Simulation summary

| formula | symmetry | system | functional | remark | substitution energy [eV] |
|---|---|---|---|---|---|
| S₈W₃Zr | P6̄m2 | substitutional bismuth impurity at the sulfur site (site 1 of 4), 1 out of 24 | optB88-vdW | doubtful: it includes the strain energy of another functional's geometry | 3.22 |